[vdW-DF-cx] W3TaS5Se3 [P3m1]: electronic DOS in a window of about ±0.4 eV centered on the Fermi energy = 0.188 states/eV per atom
[r2SCAN50] ordered In0.375Ga0.5Al0.125N [P3m1], neutral V_In defect (site 1 of 3), supercell size: 48 atoms: total spin magnetic moment of the cell = 3 Bohr magnetons, largest local spin magnetic moment μ_spin = 0.681 Bohr magnetons
[r2SCAN+D3(BJ)-ATM] wurtz-kesterite copper zinc silicon sulfide, Bi_Si defect, 1-in-4 replacement: total spin magnetic moment of the cell = 1 Bohr magnetons, largest local spin magnetic moment μ_spin = 0.123 Bohr magnetons
[rev-vdW-DF2] Ag2RuSOF4 [Cm]: heat of formation = -1.05 eV/atom
[DFT (r2SCAN)] low quartz (silica), Li_Si defect, with 8.33% lithium: total spin magnetic moment of the cell = 3 Bohr magnetons, largest local spin magnetic moment μ_spin = 0.669 Bohr magnetons
[WC] SrCu2O2 [I41/amd], Ir substituting for Sr, 25% Ir: total spin magnetic moment of the cell = 2.993 Bohr magnetons, largest local spin magnetic moment μ_spin = 1.431 Bohr magnetons
[DFT (r2SCAN)] TiCoSi [P-62m], Au substituting for Si (next to 6 Co and 3 Ti), 11.1% Au (remark: doubtful: the average over energy may be far from the value at the Fermi level itself, and can even change the other way): electronic DOS in a window of about ±0.4 eV centered on the Fermi energy = 0.667 states/eV per atom
[DFT (r2SCAN)] PbSnSTe [P21/m], (010) surface, 8.6 Å film: VBM depth below vacuum = 4.70 eV
[r2SCAN+D3(BJ)] Hf3S2Se3Te [Cm], neutral Te_Se defect (site 1 of 3), supercell size: 27 atoms: mean outward displacement of first-shell atoms from the defect site = 0.031 angstrom, largest host-atom relaxation distance = 0.035 angstrom
[PET-OMAD-S (machine-learned potential)] W4Ti3 [R-3m]: C44 = 44.98 GPa, Poisson's ratio from the Hill-averaged bulk and shear moduli = 0.386, polycrystalline longitudinal elastic wave velocity vl = 4.433 km s⁻¹, vt (polycrystal) = 1.908 km s⁻¹, Debye temperature from elastic constants = 256.4 K
[rMS-RPBEl] MoTiW2Si4 [Pmm2], As_Si defect (next to 4 Mo, 6 Si and 2 W), 1-in-16 replacement: electronic DOS in a window of about ±0.4 eV centered on the Fermi energy = 0.492 states/eV per atom
[DFT-PBEsol] SnGa2Mn2 (0001) [P-3m1], 9.9 Å thick: magnetic moment per atom = 1.00 μ_B/atom